| Formula | Symmetry | Case | Method | Remark | ΔE_sub [eV] |
|---|---|---|---|---|---|
| KNO3-III | - | Ba_K, 1 of 7 replaced | r2SCAN | doubtful | -1.26 |
| Al5BN6 | R3, No. 146 | Si_B, 1 of 4 replaced | LDA | doubtful: it includes the strain energy of another functional's geometry | 1.48 |
| MoSi5C6 | Cm, No. 8 | P_C (site 6 of 6), 1 of 18 replaced | PET-OMAD-S (machine-learned potential) | - | 0.12 |
| Mo | - | Ni_Mo, 1 of 32 replaced | PET-OMat-S (machine-learned potential) | - | 0.82 |
| MnB2VO6 | R-3, No. 148 | In_V, 1 of 4 replaced | PBE | - | 1.80 |
| W4S7Te | P3m1, No. 156 | Ta_W (site 4 of 4), 1 of 12 replaced | PET-OMat-S+D3(BJ) (machine-learned potential) | - | -0.83 |
| Ge2SSe | Pmn21 | I substituting for S, 1 in 8 | LDA | doubtful: it relaxed to a cell whose proportions differ from the given one's by over 8% | 0.49 |
| GaMg2Li | Fm-3m, No. 225 | Ag_Li, 1 of 8 replaced | LDA | - | 0.09 |